Simulation summary

Formula & System & Theory & Remark & Result \\
\hline
reaction H2* → 2 H* on Si-terminated hexagonal MoSi2(10-11) & - & harmonic transition-state theory on optB88-vdW//rev-vdW-DF2 & the same calculation in rev-vdW-DF2 missed its lab check on barriers & log10 of the forward rate constant in s⁻¹ (200 °C) 2.2; log10 of the forward rate constant in s⁻¹ (300 °C) 3.5; log10 of the forward rate constant in s⁻¹ (400 °C) 4.3; log10 of the backward rate constant in s⁻¹ (300 °C, per site at unit coverages) 0.1; log10 of the reaction probability per collision from the gas (300 °C) -7.7 \\
dissociation of adsorbed MoBr$_{4}$ into adsorbed MoBr$_{3}$ and Br on Br-precovered Mo(110) (5.3 Br atoms per nm²) & 1.12 nm² cell & harmonic transition-state theory on optB88-vdW//rev-vdW-DF2 & the same calculation in rev-vdW-DF2 missed its lab check on clean surfaces' barriers; it may split as it lands; the barrier may be too high, as the path starts above the reactants' lowest state; no saddle, and the path may rise further & log10 of the forward rate constant in s⁻¹ (200 °C) 7.3; log10 of the forward rate constant in s⁻¹ (300 °C) 8.3; log10 of the forward rate constant in s⁻¹ (400 °C) 8.9 \\
O-transfer step from adsorbed HCO to the Ru(0001) surface, HCO* → CH* + O* & - & harmonic transition-state theory on optB88-vdW//rev-vdW-DF2 & the same calculation in rev-vdW-DF2 missed its lab check on barriers & log10 of the forward rate constant in s⁻¹ (200 °C) 4.5; log10 of the forward rate constant in s⁻¹ (300 °C) 6.0; log10 of the forward rate constant in s⁻¹ (400 °C) 7.1; log10 of the backward rate constant in s⁻¹ (300 °C, per site at unit coverages) -5.5 \\
*CH$_{2}$CCCH$_{2}$CHC + *O → *CH$_{2}$CCCHCHC + *OH on Ir(211) & - & harmonic transition-state theory on r2SCAN+rVV10//rev-vdW-DF2 & the same calculation in rev-vdW-DF2 missed its lab check on barriers & log10 of the forward rate constant in s⁻¹ (200 °C, per site at unit coverages) 0.9; log10 of the forward rate constant in s⁻¹ (300 °C, per site at unit coverages) 3.0; log10 of the forward rate constant in s⁻¹ (400 °C, per site at unit coverages) 4.4; log10 of the backward rate constant in s⁻¹ (300 °C, per site at unit coverages) 1.6 \\
NH$_{2}$N* dissociation into NH$_{2}$* and N* on the N-terminated ε-TaN(10$\bar{1}$1) surface & - & harmonic transition-state theory on rev-vdW-DF2 & this method missed its lab check on barriers & log10 of the forward rate constant in s⁻¹ (200 °C) 9.6; log10 of the forward rate constant in s⁻¹ (300 °C) 10.3; log10 of the forward rate constant in s⁻¹ (400 °C) 10.8; log10 of the backward rate constant in s⁻¹ (300 °C, per site at unit coverages) -9.4 \\
bond scission step c-[C(CO)CHCHCHCH]* → c-[CCHCHCHCH]* + CO* on Rh(211) & - & harmonic transition-state theory on RPBE//rev-vdW-DF2 & - & log10 of the forward rate constant in s⁻¹ (200 °C) 5.9; log10 of the forward rate constant in s⁻¹ (300 °C) 7.3; log10 of the forward rate constant in s⁻¹ (400 °C) 8.2; log10 of the backward rate constant in s⁻¹ (300 °C, per site at unit coverages) 0.3; log10 of the reaction probability per collision from the gas (300 °C) 0.0 \\
the reaction TiF4* + SiH3* → TiF3* + SiH3F* on Si-terminated C49-TiSi2(021) (axes a < c < b) & - & harmonic transition-state theory on r2SCAN+rVV10//rev-vdW-DF2 & the same calculation in rev-vdW-DF2 missed its lab check on barriers; only an estimate, as no saddle converged; further bonds break past the saddle & log10 of the forward rate constant in s⁻¹ (200 °C, per site at unit coverages) 6.6; log10 of the forward rate constant in s⁻¹ (300 °C, per site at unit coverages) 7.4; log10 of the forward rate constant in s⁻¹ (400 °C, per site at unit coverages) 7.9 \\
the reaction Sc(MeCp)2* → Sc(MeCp)* + (MeCp)* on Al/Sc-terminated Al3Sc(111) & - & harmonic transition-state theory on optB88-vdW//rev-vdW-DF2 & the same calculation in rev-vdW-DF2 missed its lab check on barriers; DFT didn't follow the whole path & log10 of the forward rate constant in s⁻¹ (200 °C) 7.5; log10 of the forward rate constant in s⁻¹ (300 °C) 8.5; log10 of the forward rate constant in s⁻¹ (400 °C) 9.2; log10 of the backward rate constant in s⁻¹ (300 °C, per site at unit coverages) 7.4 \\
decomposition of Ta(N(CH$_{3}$)$_{2}$)3* to Ta(N(CH$_{3}$)$_{2}$)2* and N(CH$_{3}$)$_{2}$* on the aluminum-terminated (110) surface of Al$_{3}$Ta & - & harmonic transition-state theory on optB88-vdW//rev-vdW-DF2 & the same calculation in rev-vdW-DF2 missed its lab check on barriers & log10 of the forward rate constant in s⁻¹ (200 °C) 2.8; log10 of the forward rate constant in s⁻¹ (300 °C) 4.6; log10 of the forward rate constant in s⁻¹ (400 °C) 5.9; log10 of the backward rate constant in s⁻¹ (300 °C, per site at unit coverages) 2.5 \\
reaction Ni(Me-amd)* + H* → Ni* + HMe-amd* on Ni-terminated δ-Ni2Si(100) (axes b < a < c) & HMe-amd: N,N'-dimethylacetamidine, Me-amd: N,N'-dimethylacetamidinate & harmonic transition-state theory on r2SCAN+rVV10//rev-vdW-DF2 & the same calculation in rev-vdW-DF2 missed its lab check on barriers; the saddle is only one stage's, and another may be higher; DFT didn't follow the whole path & log10 of the forward rate constant in s⁻¹ (200 °C, per site at unit coverages) 3.8; log10 of the forward rate constant in s⁻¹ (300 °C, per site at unit coverages) 5.4; log10 of the forward rate constant in s⁻¹ (400 °C, per site at unit coverages) 6.5; log10 of the backward rate constant in s⁻¹ (300 °C, per site at unit coverages) 7.9 \\
reaction CN* → C* + N* on Al/Ni-terminated NiAl(110) precovered with 10.7 O per nm² & 0.94 nm² cell & harmonic transition-state theory on r2SCAN+rVV10//rev-vdW-DF2 & the same calculation in rev-vdW-DF2 missed its lab check on clean surfaces' barriers; the surface itself rearranges & log10 of the forward rate constant in s⁻¹ (200 °C) -9.8; log10 of the forward rate constant in s⁻¹ (300 °C) -5.9; log10 of the forward rate constant in s⁻¹ (400 °C) -3.2; log10 of the backward rate constant in s⁻¹ (300 °C, per site at unit coverages) -5.1 \\
SiH$_{2}$I$_{2}$* → SiHI$_{2}$* + H* on Si-precovered Ni/Si-terminated NiSi(111) (2.6 Si/nm²) & 1.16 nm² cell & harmonic transition-state theory on optB88-vdW//rev-vdW-DF2 & the same calculation in rev-vdW-DF2 missed its lab check on clean surfaces' barriers; DFT didn't follow the whole path & log10 of the forward rate constant in s⁻¹ (200 °C) 7.7; log10 of the forward rate constant in s⁻¹ (300 °C) 8.4; log10 of the forward rate constant in s⁻¹ (400 °C) 8.9; log10 of the backward rate constant in s⁻¹ (300 °C, per site at unit coverages) 2.7; log10 of the reaction probability per collision from the gas (300 °C) -2.4 \\